Computed values

adsorbed MoO₂Cl₂ on bare Ti(0001), 0.84 intact molecules per nm² by r2SCAN+rVV10 (remark: this method missed its lab check; partly dissociated, with a bond stretched by over 18%; the slab's magnetism is unchecked; the slab's magnetism is probably much exaggerated) -> ΔE_ads (negative means binding) -9.49 eV